Crystal, Space group, Case, Method, Remark, Theoretical energy band gap [eV], measured
MgZnSe2, P63mc, "(10-10) surface, 10.8 Å film", PBE0@PBE, -, 3.4, -
Cd3SeTe2, #119, "(1 0 0) surface, t_film = 6.8 Å", AM05, -, 1.6, -
ordered Zn0.25Cd0.75Te, #215, -, PBEsol+D3(BJ), -, 1.0, -
MgSnO2, #39, "sheet, 3L", rev-vdW-DF2, -, 1.3, -
B1 zinc oxide, -, "(0 0 1) surface, t_film = 10.7 Å", PBE0@PBE, -, 3.3, "bulk ZnO (hexagonal): band gap 3.2 eV (300 K, direct)"
ordered KTa0.5Nb0.5O3, #225, -, HSE06@PBE, doubtful: the result may have an error that comes from the set-up or the analysis, 3.7, KTa0.5Nb0.5O3 (alloy): band gap 3.6 eV
Al2In2N3P, #8, "(0 1 0) surface, t_film = 3.5 Å", DFT-PBEsol, -, 2.0, -
Cu2GaAl2, P3m1, "(11-20) surface, 4.1 Å film", DFT-PBEsol, -, 0.0, -
beta-silicon nitride, #176, "(0001) surface, t_film = 5.9 Å", PBE0@PBE, -, 4.3, bulk Si3N4 (amorphous): band gap 5.0 eV (298 K)
calcium bromide chloride, #10, "(1 1 0) surface, t_film = 3.5 Å", DFT-r2SCAN, -, 4.8, -
ordered Si0.5Ge0.5O2, #65, -, DFT-r2SCAN, -, 4.1, -
TiSiGe, #22, -, PW91, -, 0.0, -
NbWMo2, Cmm2, "(010) surface, 4.5 Å film", DFT-r2SCAN, -, 0.0, -
GeSn2N4, P21/m, -, DFT-HSE06, -, 1.9, -
NiAs-type chromium(II) selenide, -, "(10-10) surface, t_film = 9.8 Å", BLYP, not the ground state, 0.0, -
indium monosulfide, #194, "sheet, 1L", revPBE+D3(BJ), -, 1.9, "bulk InS (β, orthorhombic, Pnnm): band gap 2.07 eV (indirect)"